Calculated properties

PbZrO<sub>3</sub> (R3c, no. 161) by DFT (PBEsol) (remark: doubtful: two programs disagree under PBEsol) -> elastic modulus C<sub>11</sub> 222.7 GPa, elastic modulus C<sub>12</sub> 105.8 GPa, elastic modulus C<sub>33</sub> 149.0 GPa, ν<sub>H</sub> 0.293, aggregate compressional wave velocity V<sub>P</sub> 4.781 km s⁻¹